Computed values

r²SCAN predicts that ScLuTi₂O₆ (P-3m1) has a density of electronic states g(E) within roughly 0.2 eV on either side of the Fermi level of 0.456 states/eV per atom, an electron spin polarization in an energy window around EF of 57.43 % and a highest spin moment of any atom of 0.261 μ_B. PET-OMat-S (machine-learned potential) gives ScAlN2 (P4/mmm) a compression modulus of 209 GPa. PET-OMat-S (machine-learned potential) gives ordered SnS₀.₈Se₀.₂ (I4/mmm) a heat of formation of -0.42 eV atom⁻¹. PET-MAD-S 1.6 (machine-learned potential) predicts that a sheet of Ga2SeTe2 (on the lattice of Sb2SeTe2) has a frequency of the lowest Γ-point optical mode (negative values denote imaginary frequencies) of -96.81 cm-1. r²SCAN predicts that BaCuRuAs₂ (I-4m2) ([001] axis strained uniaxially by +1%) has a V/N of 21.4 Å3/atom. rigid-ion Morse (force field) gives BaSrZr2O6 (Amm2) (remark: doubtful; without LO-TO splitting) a highest phonon wavenumber at q = 0 (without LO–TO splitting) of 871 cm-1. HSE03 predicts that silicon-XII (+2% (0001) biaxial strain) has a computed bandgap of 0.30 eV. Experimentally, unstrained Si (phase not stated) has a band gap of 1.17 eV (near 0 K). PET-OMat-S (machine-learned potential) gives LiNiP (Pnma) (remark: without LO-TO splitting) a highest phonon wavenumber at q = 0 (without LO–TO splitting) of 409 cm-1. revPBE predicts that Ni5Ga3 (Cmmm) (+3% uniaxial strain along [100]) has a density of electronic states g(E) within roughly 0.2 eV on either side of the Fermi level of 0.454 states/eV per atom. PBE predicts that Ga₄Al₂P₃Sb₃ (P-4m2) ([110] axis strained uniaxially by -2.4%) has an a of 4.108 Å, a lattice parameter c of 17.74 Å, a ρ of 4.390 g cm⁻³, an average nearest-neighbor distance ⟨dNN⟩ of 2.486 Å, a minimum first-shell coordination distance d_min of Al of 2.431 Å and a distance from aluminum to the furthest atom in its first coordination sphere of 2.633 Å. r2SCAN+rVV10 predicts that ordered Ba₁.₅Sr₀.₅Bi (Immm) has a computed bandgap of 0.00 eV. PET-OMAD-S (machine-learned potential) gives Ga₇Sb₆As (R3m) (remark: without LO-TO splitting) a highest phonon wavenumber at q = 0 (without LO–TO splitting) of 243 cm-1. PBEsol predicts that Al₄N₃F₃ (C2) (under biaxial strain of +2% in the (001) plane, other dimensions fixed) has an electron band mass of 0.32 m₀. PBEsol gives Ti2CoCu (P4/mmm) a V/N of 13.2 Å3/atom. PBEsol gives Ti₇NiSi₈ (Cm) (under biaxial strain of +1.6% in the (100) plane, other dimensions fixed) an average nearest-neighbor distance ⟨dNN⟩ of 2.470 Å, a minimum first-shell coordination distance d_min of Si of 2.397 Å and a distance from silicon to the furthest atom in its first coordination sphere of 2.874 Å. PBE+U gives CsRb3Co2O4 (P-1) a magnetic moment of 0.00 μB/atom. PBE predicts that In2GaAl4P7 (Imm2) has a V/N of 22.3 Å3/atom. PET-OMat-S (machine-learned potential) predicts that Ga₂B₂N₃P (P3m1) has a frequency of the lowest Γ-point optical mode (negative values denote imaginary frequencies) of 65.99 cm-1. PBE+D3(BJ) predicts that Sn₂S₂TeSe (P3m1) has a V/N of 25.2 Å3/atom. PBE predicts that elpasolite-type Rb₂NaAlF₆ has a V/N of 15.0 Å3/atom. GLLB-SC predicts that rock-salt magnesium selenide (Fm-3m) has a direction-averaged hole mass mh (harmonic mean) of 0.435 m₀. PBE gives lithium indium oxide (I4₁/amd) (+2.4% (001) biaxial strain) a strain perpendicular to the (001) plane of -3.736 %. PBE gives ScGa2AlO6 (R3) a frequency of the lowest Γ-point optical mode (negative values denote imaginary frequencies) of 171.3 cm-1. r2SCAN+rVV10 predicts that Cs₂AgLaCl₆ (Fm-3m) (remark: doubtful: it includes the strain energy of another functional's geometry) has a heat of formation of -2.20 eV atom⁻¹. PBE predicts that PdNiGe₂ (Pmn2₁) ([001] axis strained uniaxially by -0.5%) has a V/N of 15.2 Å3/atom. WC gives InGaAsSb (Cm) (remark: doubtful: it includes the strain energy of another functional's geometry) a heat of formation of -0.15 eV atom⁻¹. r²SCAN predicts that ordered Ge₀.₉Si₀.₁ (R3m) (-1.5% (0001) biaxial strain) has a computed min. direct gap of 0.712 eV. MACE-MPA-0+D3(BJ) (machine-learned potential) gives GaAlAsSb (P3m1) (under biaxial strain of +2% in the (0001) plane, other dimensions fixed) an elastic strain energy of 9.478 meV per atom and an average in-plane normal stress (+ tensile, − compressive) of 2.814 GPa. PBEsol gives W₂MoSi₆ (C222) ([001] axis strained uniaxially by -1.5%) a computed bandgap of 0.00 eV. PBEsol gives TaTi₂VSi₄ (Pmm2) (remark: doubtful: the k-mesh, or the interpolation on it, may be too coarse) a density of electronic states g(E) within roughly 0.2 eV on either side of the Fermi level of 0.584 states/eV per atom. rev-vdW-DF2 predicts that VSn₂S₅Se (P3m1) ([1-100] axis strained uniaxially by -0.8%) has a density of electronic states g(E) within roughly 0.2 eV on either side of the Fermi level of 0.236 states/eV per atom, an electron spin polarization in an energy window around EF of 90.67 %, a highest spin moment of any atom of 1.163 μ_B, an elastic strain energy of 0.475 meV per atom and a σ (uniaxial, tension positive) of -0.860 GPa. PET-OMAD-S (machine-learned potential) gives Mo₄Te₃ (R-3m) a V/N of 19.0 Å3/atom.